DFT results

Tl3LaS3 (space group R-3); a fit to the RPA's screening (on r²SCAN's bands); inverse range of the screening 1.17 Å⁻¹
CuAlSi2As4 (space group I-4); a fit to the RPA's screening (on r²SCAN's bands); inverse range of the screening 1.22 Å⁻¹
ordered Ba0.5Sr0.5YAlTiO6 (space group Cm); a fit to the RPA's screening (on r²SCAN's bands); inverse range of the screening 1.46 Å⁻¹
Ra2SiO4 (space group P-3m1); a fit to the RPA's screening (on r²SCAN's bands); inverse range of the screening 1.36 Å⁻¹
BeGaAsTe (space group P3m1); a fit to the RPA's screening (on r²SCAN's bands); inverse range of the screening 1.20 Å⁻¹
Al5BiSb4 (space group R3m); a fit to the RPA's screening (on r²SCAN's bands); inverse range of the screening 1.13 Å⁻¹
Ge3SiS8 (space group C2); a fit to the RPA's screening (on r²SCAN's bands); inverse range of the screening 1.22 Å⁻¹
rhombohedral barium titanium oxide (space group R3m); a fit to the RPA's screening (on r²SCAN's bands); inverse range of the screening 1.44 Å⁻¹
Cd2SiTe2Se2 (space group C2); a fit to the RPA's screening (on r²SCAN's bands); inverse range of the screening 1.18 Å⁻¹
Al3AsSe3 (space group R3m); a fit to the RPA's screening (on r²SCAN's bands); inverse range of the screening 1.19 Å⁻¹
MnNbTe (space group F-43m); a fit to the RPA's screening (on r²SCAN's bands); inverse range of the screening 1.47 Å⁻¹